First-principles data

| crystal | case | theory | remark | result |
|---|---|---|---|---|
| H$_3$O⁺-mediated hydrolytic cleavage of the Si–Si bond in the silicon model cluster SiH$_2$(OH)-SiH$_3$ in aqueous acid | extra explicit H2O: 3, etchant: 1 mol/L, pathway: direct, no adduct | r2SCAN-D4/SMD//B3LYP-D4 | this method missed its lab check; probably too high, as the hydronium must stay beside the bond | maximum Gibbs energy rise from the reactants or any minimum to a later transition state at 25 °C 148.8 kJ mol⁻¹; log10 k (Eyring, per bond, k in s⁻¹, 25 °C, 1 M etchant) -13.3 |
| aqueous Ge(OH)F$_2$-SiH$_3$ + F⁻ reaction (Ge–Si cleavage, SiGe cluster model) | 1 M etchant, 3 more waters treated explicitly, associative channel | LC-ωPBE-D3(BJ)/SMD//B3LYP-D4 | this method missed its lab check; ωB97M-V's barriers for Ge and SiGe are far above those from measured etch rates | maximum Gibbs energy rise from the reactants or any minimum to a later transition state at 25 °C 166.3 kJ mol⁻¹; log10 k (Eyring, per bond, k in s⁻¹, 25 °C, 1 M etchant) -16.3 |
| aqueous reaction in which water, with the help of ethane-1,2-diamine, splits the Si–C bond of Si(OSiH$_3$)(OH)$_2$–CH$_3$ (a cluster model of a low-dielectric-constant organosilicate) | 1 M etchant, 3 more waters treated explicitly, associative channel | ωB97M-V/C-PCM//B3LYP-D4 | this method missed its lab check | maximum Gibbs energy rise from the reactants or any minimum to a later transition state at 25 °C 148.0 kJ mol⁻¹; log10 k (Eyring, per bond, k in s⁻¹, 25 °C, 1 M etchant) -13.1 |
| aqueous scission of the Si-Si bond in SiF$_2$-Si by HF$_2$⁻ together with NH$_4$⁺ on the edge of a 10-atom silicon cage terminated with H, a cluster model of Si (100) | 1 M pre-complexed etchant, +3 explicit H2O, associative route | ωB97M-V/SMD//B3LYP-D4 | this method missed its lab check | maximum Gibbs energy rise from the reactants or any minimum to a later transition state at 25 °C 47.6 kJ mol⁻¹; decadic logarithm of the Eyring–Polanyi rate per bond in s⁻¹ at 25 °C with the pre-formed etchant complex at 1 mol dm⁻³ 4.5 |
| Si-C hydrolysis step in acidic wet etching of low-k OSG (modeled by the Si(OH)$_3$-CH$_3$ cluster) with aqueous H$_3$O⁺ | 2 extra explicit water molecules, etchant 1 M, non-lowest alternative pathway, dissociative route | PBE0-D3(BJ)/SMD//B3LYP-D4 | this method missed its lab check; probably too high, as the hydronium must stay beside the bond | maximum Gibbs energy rise from the reactants or any minimum to a later transition state at 25 °C 161.5 kJ mol⁻¹ |
| the aqueous cleavage of the Sn-O bond of Sn(OH)3-OSn(OH)3 (a cluster model of SnO2) by HF2⁻ | 4 further explicit waters, etchant at 1 mol/L, an alternative to the lowest path found, a path on which the metal first binds the new group | PBE0-D3(BJ)/SMD//B3LYP-D4 | this method missed its lab check; the metal has fewer neighbors than in many solids, so may react far more easily than its film; the metal may hold too few waters; ωB97M-V's barriers on metals are below measured ones; forms with a further bridge, which can be much lower, were left out | maximum Gibbs energy rise from the reactants or any minimum to a later transition state at 25 °C 56.8 kJ mol⁻¹ |
| the aqueous cleavage of the Si-Si bond of Si(OH)3-Si(OH)3 (a cluster model of silicon) by F⁻ | 3 further explicit waters, etchant at 1 mol/L, associative path | PBE0-D3(BJ)/SMD//B3LYP-D4 | this method missed its lab check | maximum Gibbs energy rise from the reactants or any minimum to a later transition state at 25 °C 77.6 kJ mol⁻¹; log10 k (Eyring, per bond, k in s⁻¹, 25 °C, 1 M etchant) -0.8 |
| OH⁻-induced cleavage of the Si-C bond of Si(OH)$_3$-C$_6$H$_5$ in water (cluster model of an as-deposited or plasma-treated low-k film) | 1 M etchant, 3 more waters treated explicitly, associative channel | r2SCAN-D4/SMD//B3LYP-D4 | this method missed its lab check; B3LYP-D4 and ωB97M-V disagree, so the saddle may be misplaced | maximum Gibbs energy rise from the reactants or any minimum to a later transition state at 25 °C 118.6 kJ mol⁻¹; log10 k (Eyring, per bond, k in s⁻¹, 25 °C, 1 M etchant) -8.0 |
| wet-chemical Si-H bond oxidation by aqueous PAA (peracetic acid) in a SiH(SiH$_3$)(OH)-H cluster representing silicon | reactants plus 3 explicit H2O, etchant conc. 1 M, multistep oxidative route | ωB97M-V/SMD//B3LYP-D4 | this method missed its lab check | maximum Gibbs energy rise from the reactants or any minimum to a later transition state at 25 °C 98.2 kJ mol⁻¹; log10 k (Eyring, per bond, k in s⁻¹, 25 °C, 1 M etchant) -4.4; per-bond log_10(k$_{TST}$/L mol⁻¹ s⁻¹) at 25 °C in the dilute limit -4.4 |
| aqueous cleavage of the Ge-H bond of Ge(GeH3)3-H (a cluster model of germanium) by HF with H3O⁺ | 3 extra explicit H2O, [preassociated etchant] = 1 M, direct route, no adduct | ωB97M-V/C-PCM//B3LYP-D4 | this method missed its lab check; ωB97M-V's barriers for Ge and SiGe are far above those from measured etch rates | maximum Gibbs energy rise from the reactants or any minimum to a later transition state at 25 °C 143.6 kJ mol⁻¹; decadic logarithm of the Eyring–Polanyi rate per bond in s⁻¹ at 25 °C with the pre-formed etchant complex at 1 mol dm⁻³ -12.4 |
| aqueous Ti-O scission with the HF/H$_3$O⁺ pair as the etchant (TiF$_3$-OTi(OH)$_3$ cluster for TiO$_2$) | via initial addition of the incoming ligand to the metal, 1 M etchant as a preformed complex, 3 added explicit waters | ωB97M-V/C-PCM//B3LYP-D4 | this method missed its lab check; the metal has fewer neighbors than in many solids, so may react far more easily than its film; the metal may hold too few waters; ωB97M-V's barriers on metals are below measured ones; forms with a further bridge, which can be much lower, were left out | maximum Gibbs energy rise from the reactants or any minimum to a later transition state at 25 °C 57.8 kJ mol⁻¹; decadic logarithm of the Eyring–Polanyi rate per bond in s⁻¹ at 25 °C with the pre-formed etchant complex at 1 mol dm⁻³ 2.7 |
| the aqueous cleavage of the Si-N bond of SiF3-N(SiH3)2 (a cluster model of silicon nitride) by HF2⁻ | 1 further explicit water, etchant at 1 mol/L, associative path | PBE0-D3(BJ)/SMD//B3LYP-D4 | this method missed its lab check; with so few waters the barrier may be far off; ωB97M-V's Si-N barriers are far below those from measured etch rates | maximum Gibbs energy rise from the reactants or any minimum to a later transition state at 25 °C 50.6 kJ mol⁻¹; log10 k (Eyring, per bond, k in s⁻¹, 25 °C, 1 M etchant) 3.9 |
| SiON wet-etch step in which OH⁻ cleaves the Si-O bond of the model cluster Si(OH)$_3$-OSi(NH$_2$)$_3$ in water | 1 M etchant, 3 more waters treated explicitly, associative channel | ωB97M-V/C-PCM//B3LYP-D4 | this method missed its lab check | maximum Gibbs energy rise from the reactants or any minimum to a later transition state at 25 °C 56.0 kJ mol⁻¹; log10 k (Eyring, per bond, k in s⁻¹, 25 °C, 1 M etchant) 3.0 |
| the aqueous oxidation of the Ge-Ge bond of GeHF2-GeH3 (a cluster model of germanium) by HO2⁻ | 3 further explicit waters, etchant at 1 mol/L, an alternative to the lowest path found, multistep oxidation | LC-ωPBE-D3(BJ)/SMD//B3LYP-D4 | this method missed its lab check; rough, as a constrained structure stands in for a saddle; ωB97M-V's barriers for Ge and SiGe are far above those from measured etch rates | maximum Gibbs energy rise from the reactants or any minimum to a later transition state at 25 °C 150.0 kJ mol⁻¹ |
| Al-N bond breaking by H$_3$PO$_4$(aq) in AlN modeled as an Al(OH)$_2$(H$_2$O)-NH$_2$ cluster | extra explicit waters: 3, etchant: 1 M, path: new group binds to the metal first | PBE0-D3(BJ)/SMD//B3LYP-D4 | this method missed its lab check; the metal has fewer neighbors than in many solids, so may react far more easily than its film; the metal may hold too few waters; ωB97M-V's barriers on metals are below measured ones | maximum Gibbs energy rise from the reactants or any minimum to a later transition state at 25 °C 34.6 kJ mol⁻¹; log10 k (Eyring, per bond, k in s⁻¹, 25 °C, 1 M etchant) 6.7 |
| Si–H bond-breaking reaction of the model silicon cluster SiH(SiH$_3$)(OH)-H with water in the aqueous phase | +3 explicit H2O, pure H2O, associative | LC-ωPBE-D3(BJ)/SMD//B3LYP-D4 | this method missed its lab check | maximum Gibbs energy rise from the reactants or any minimum to a later transition state at 25 °C 106.8 kJ mol⁻¹; base-10 logarithm of the per-bond Eyring rate (s⁻¹) in neat water at 25 °C -5.9 |
| HF$_2$⁻-induced splitting of the Ge–N bond in the oxidized germanium nitride surface model GeF$_3$-NHGe(OH)$_3$ under aqueous conditions | 1 M etchant, 3 more waters treated explicitly, associative channel | ωB97M-V/C-PCM//B3LYP-D4 | this method missed its lab check | maximum Gibbs energy rise from the reactants or any minimum to a later transition state at 25 °C 40.0 kJ mol⁻¹; log10 k (Eyring, per bond, k in s⁻¹, 25 °C, 1 M etchant) 5.8 |
| HF-induced Si–H bond breaking in the silicon model cluster Si(SiH$_3$)$_3$–H in water | 1 M etchant, 2 more waters treated explicitly, associative channel | r2SCAN-D4/SMD//B3LYP-D4 | this method missed its lab check | maximum Gibbs energy rise from the reactants or any minimum to a later transition state at 25 °C 113.3 kJ mol⁻¹; log10 k (Eyring, per bond, k in s⁻¹, 25 °C, 1 M etchant) -7.1 |
| the aqueous cleavage of the Si-O bond of Si(OH)3-OSi(OH)3 (a cluster model of SiO2) by HF | no further explicit waters, etchant at 1 mol/L, associative path | ωB97M-V/SMD//B3LYP-D4 | this method missed its lab check | maximum Gibbs energy rise from the reactants or any minimum to a later transition state at 25 °C 93.6 kJ mol⁻¹; log10 k (Eyring, per bond, k in s⁻¹, 25 °C, 1 M etchant) -3.6; per-bond log_10(k$_{TST}$/L mol⁻¹ s⁻¹) at 25 °C in the dilute limit -3.6 |
| Si–O bond cleavage in the low-k organosilicate cluster model Si(CH$_3$)$_2$(OH)–OSiH$_3$ by HF with H$_3$PO$_4$ in aqueous solution | extra explicit H2O: 3, etchant: 1 mol/L, preassociated, mechanism: associative, path: alternative to lowest found | PBE0-D3(BJ)/SMD//B3LYP-D4 | this method missed its lab check | maximum Gibbs energy rise from the reactants or any minimum to a later transition state at 25 °C 79.0 kJ mol⁻¹ |
| oxidation of the Ge–Si bond in SiGe (modeled as a GeH(OH)$_2$-SiH$_3$ cluster) by H$_2$O$_2$ together with F⁻ in aqueous solution | +3 explicit H2O, [preassociated etchant] = 1 M, stepwise oxidation | r2SCAN-D4/SMD//B3LYP-D4 | this method missed its lab check; ωB97M-V's barriers for Ge and SiGe are far above those from measured etch rates | maximum Gibbs energy rise from the reactants or any minimum to a later transition state at 25 °C 59.5 kJ mol⁻¹; decadic logarithm of the Eyring–Polanyi rate per bond in s⁻¹ at 25 °C with the pre-formed etchant complex at 1 mol dm⁻³ 2.4 |
| aqueous-phase Si–N bond breaking by H$_3$PO$_4$ in silicon nitride modeled by the SiF$_3$-N(SiH$_3$)$_2$ cluster | associative path, 1 extra explicit water, 1 M etchant | ωB97M-V/SMD//B3LYP-D4 | this method missed its lab check; ωB97M-V's Si-N barriers are far below those from measured etch rates | maximum Gibbs energy rise from the reactants or any minimum to a later transition state at 25 °C 42.6 kJ mol⁻¹; log10 k (Eyring, per bond, k in s⁻¹, 25 °C, 1 M etchant) 5.3; per-bond log_10(k$_{TST}$/L mol⁻¹ s⁻¹) at 25 °C in the dilute limit 5.3 |
| aqueous cleavage of the Si-Si bond of Si(OH)3-SiH2BH3⁻ (a cluster model of boron-doped silicon) by water | +3 explicit H2O, pure H2O, associative | LC-ωPBE-D3(BJ)/SMD//B3LYP-D4 | this method missed its lab check | maximum Gibbs energy rise from the reactants or any minimum to a later transition state at 25 °C 172.3 kJ mol⁻¹; base-10 logarithm of the per-bond Eyring rate (s⁻¹) in neat water at 25 °C -17.4 |
| the aqueous cleavage of the Si-F bond of Si(SiH3)3-F (a cluster model of silicon after a halogen's etch) by water | 1 further explicit water, in pure water, an alternative to the lowest path found, associative path | ωB97M-V/SMD//B3LYP-D4 | this method missed its lab check | maximum Gibbs energy rise from the reactants or any minimum to a later transition state at 25 °C 111.4 kJ mol⁻¹ |
| Ge–Si bond cleavage in Ge(SiH$_3$)(OH)F-SiH$_3$ (a cluster model of SiGe) by OH⁻ in aqueous solution | 1 M etchant, 3 more waters treated explicitly, associative channel | LC-ωPBE-D3(BJ)/SMD//B3LYP-D4 | this method missed its lab check; ωB97M-V's barriers for Ge and SiGe are far above those from measured etch rates | maximum Gibbs energy rise from the reactants or any minimum to a later transition state at 25 °C 96.5 kJ mol⁻¹; log10 k (Eyring, per bond, k in s⁻¹, 25 °C, 1 M etchant) -4.1 |
| MoO$_2$(OH)-NHMoO$_2$OH + H$_3$O⁺ acid hydrolysis reaction (aq, Mo–N cleavage, cluster model of oxidized Mo nitride surface) | reactants plus 3 explicit H2O, etchant conc. 1 M, hydrolysis route | ωB97M-V/C-PCM//B3LYP-D4 | this method missed its lab check; the metal has fewer neighbors than in many solids, so may react far more easily than its film; the metal may hold too few waters; ωB97M-V's barriers on metals are below measured ones; forms with a further bridge, which can be much lower, were left out | maximum Gibbs energy rise from the reactants or any minimum to a later transition state at 25 °C 37.3 kJ mol⁻¹; log10 k (Eyring, per bond, k in s⁻¹, 25 °C, 1 M etchant) 6.3 |
| H$_3$O⁺-assisted hydrolysis of In(OH)$_2$(H$_2$O)–AsH$_2$ (a cluster mimicking InAs) at the In–As bond in water | reactants plus 2 explicit H2O, etchant conc. 1 M, hydrolysis route | ωB97M-V/C-PCM//B3LYP-D4 | this method missed its lab check; the metal has fewer neighbors than in many solids, so may react far more easily than its film; the metal may hold too few waters; ωB97M-V's barriers on metals are below measured ones | maximum Gibbs energy rise from the reactants or any minimum to a later transition state at 25 °C 124.3 kJ mol⁻¹; log10 k (Eyring, per bond, k in s⁻¹, 25 °C, 1 M etchant) -9.0 |
| water-induced Ge–Si bond scission in aqueous GeH$_2$(SiH$_3$)-SiH$_3$ (a molecular model of SiGe) | 1 extra explicit H2O, pure water, direct path, no adduct | DLPNO-CCSD(T)/CBS//B3LYP-D4 plus ωB97M-V/SMD solvation | this method missed its lab check; ωB97M-V's barriers for Ge and SiGe are far above those from measured etch rates | maximum Gibbs energy rise from the reactants or any minimum to a later transition state at 25 °C 224.3 kJ mol⁻¹; base-10 logarithm of the per-bond Eyring rate (s⁻¹) in neat water at 25 °C -26.5 |
| the aqueous oxidation of the Si-H bond of SiH2(OH)-H by H2O2 | 3 further explicit waters, etchant at 1 mol/L, an alternative to the lowest path found, multistep oxidation | ωB97M-V/C-PCM//B3LYP-D4 | this method missed its lab check; probably too high, as this functional overestimates saddles with a long O-O bond | maximum Gibbs energy rise from the reactants or any minimum to a later transition state at 25 °C 127.5 kJ mol⁻¹ |
| splitting of Si(CH$_3$)(NH$_2$)$_2$-NHSiH$_3$ (model cluster for SiCN) at its Si–N bond by the HF$_2$⁻ anion together with the NH$_4$⁺ cation in aqueous medium | 1 M pre-complexed etchant, +3 explicit H2O, associative route | PBE0-D3(BJ)/SMD//B3LYP-D4 | this method missed its lab check; probably overstates the barrier, as another protonated group would leave first; another path, with a much lower barrier, may be taken instead; ωB97M-V's Si-N barriers are far below those from measured etch rates | maximum Gibbs energy rise from the reactants or any minimum to a later transition state at 25 °C 37.5 kJ mol⁻¹; decadic logarithm of the Eyring–Polanyi rate per bond in s⁻¹ at 25 °C with the pre-formed etchant complex at 1 mol dm⁻³ 6.2 |
| W-O bond breaking by HF(aq) in WO$_3$ modeled as a WO$_2$(OH)-OWO$_2$OH cluster | extra explicit waters: 3, etchant: 1 M, path: new group binds to the metal first | ωB97M-V/C-PCM//B3LYP-D4 | this method missed its lab check; the metal has fewer neighbors than in many solids, so may react far more easily than its film; the metal may hold too few waters; ωB97M-V's barriers on metals are below measured ones; forms with a further bridge, which can be much lower, were left out | maximum Gibbs energy rise from the reactants or any minimum to a later transition state at 25 °C 73.4 kJ mol⁻¹; log10 k (Eyring, per bond, k in s⁻¹, 25 °C, 1 M etchant) -0.1 |
| Si–N bond cleavage by aqueous HF$_2$⁻ in the silicon nitride cluster model SiF$_3$-NHSi(NH$_2$)$_3$ | 1 M etchant, 3 more waters treated explicitly, associative channel | ωB97M-V/C-PCM//B3LYP-D4 | this method missed its lab check; another path, with a much lower barrier, may be taken instead; ωB97M-V's Si-N barriers are far below those from measured etch rates | maximum Gibbs energy rise from the reactants or any minimum to a later transition state at 25 °C 48.6 kJ mol⁻¹; log10 k (Eyring, per bond, k in s⁻¹, 25 °C, 1 M etchant) 4.3 |